First-principles data

According to MACE-MPA-0 (machine-learned potential), a Ni substitutional on Ir (Ni_Ir) (site 2 of 3) in orthorhombic Ir4La2MgSi3 (#21) (site fraction 1/12) has a ΔE_sub of 0.94 eV. At the HISS level, a slab model of the (100) surface of CaGa2Ni2 (around 8 Å in thickness) shows a theoretical bandgap of 0.00 eV.